Mn<sub>2</sub>FeNi (P4/mmm) | MEAM (force field) | C<sub>11</sub>: 142.5 GPa | C<sub>12</sub>: 175.0 GPa | C<sub>13</sub>: 138.7 GPa | C<sub>33</sub>: 195.8 GPa | C<sub>44</sub>: 97.96 GPa
Nb<sub>2</sub>W<sub>2</sub>Mo<sub>3</sub> (R3m) | PET-OMat-S (machine-learned potential) | C<sub>11</sub>: 294.9 GPa | C<sub>12</sub>: 186.3 GPa | C<sub>13</sub>: 169.1 GPa | C<sub>33</sub>: 356.1 GPa | C<sub>44</sub>: -0.94 GPa
Ru<sub>3</sub>Al (Fm-3m) | MACE-MPA-0 (machine-learned potential) | C<sub>11</sub>: 259.3 GPa | C<sub>12</sub>: 293.5 GPa | C<sub>44</sub>: 119.5 GPa
Au<sub>2</sub>In<sub>6</sub>Sn (P-3m1), ordered, space group P3m1, 33% unlike pairs | PET-MAD-S 1.6 (machine-learned potential) | C<sub>11</sub>: 66.97 GPa | C<sub>12</sub>: 44.46 GPa | C<sub>13</sub>: 47.35 GPa | C<sub>33</sub>: 79.32 GPa | C<sub>44</sub>: 1.61 GPa | maximum phonon frequency at Γ (simulation cell): 125.8 cm-1